{"formula": "substitutional nitrogen impurity (N_O) in amorphous Ga2O3", "case": "O site originally coordinated by three Ga at 1.85, 1.85 and 1.96 Å, Fermi level at the CBM, relative to ½N2 and ½O2", "xc": "DFT-r2SCAN", "remark": "a learned potential made the glass; not checked against measurements, and a related check on crystals missed; one site in one model", "formation energy in charge state +1 [eV]": 6.35, "formation energy in charge state -1 [eV]": 4.06}
{"formula": "N_O in a-InGaZnO4 (cooling rate 270 K/ps)", "case": "E_F = E_CBM, chemical potentials from ½N2 and ½O2, O site with bonds of 1.83 Å to Ga, 2.02 Å to Zn, and 2.14 and 2.21 Å to In before substitution", "xc": "HISS", "remark": "a learned potential made the glass; not checked against measurements, and a related check on crystals missed; one site in one model", "formation energy in charge state +1 [eV]": 7.00, "formation energy in charge state -1 [eV]": 3.63}
{"formula": "Ta(CH2)(CH3) on Al-terminated Al3Ta(110)", "xc": "optB88-vdW//rev-vdW-DF2", "remark": "the same calculation in rev-vdW-DF2 missed its lab check", "formation energy (reference species: Ta(s), CH4(g), H2(g)) [eV]": 2.06}
{"formula": "SiH2N(C(CH3)(NCH(CH3)2))(CH(CH3)2) surface species on (111)-oriented, Ni/Si-terminated NiSi", "xc": "r²SCAN+rVV10//rev-vdW-DF2", "remark": "the same calculation in rev-vdW-DF2 missed its lab check", "energy of formation from CH4(g), NH3(g), SiH4(g) and H2(g) [eV]": 4.99}